First-principles data

We ran PBE+D3(BJ) on the neutral V_{Br} defect (site 2 of 3) in monoclinic ordered TaBr2.5Cl1.5 (Cm) (30-atom cell) and found that its M_tot per cell is 1 μB and its maximum site-projected spin moment is 0.206 μB.
When the As_{Se} defect (site 1 of 3) in trigonal Hf1 S1 Se3 Zr1 (P3m1) (1 in 12) is calculated with r2SCAN+rVV10 (remark: doubtful), the M_tot per cell is 0.313 μB and the maximum site-projected spin moment is 0.063 μB.
When the neutral H_{i} defect in delafossite CuScO2 (R-3m) (28-atom cell) is calculated with PBEsol+U, the M_tot per cell is 1 μB and the maximum site-projected spin moment is 0.214 μB.
We ran HSE on the neutral V_{As} defect (site 1 of 4) in trigonal As2 Ga3 P1 (P3m1) (36-atom cell) and found that its M_tot per cell is 0.992 μB and its maximum site-projected spin moment is 0.122 μB.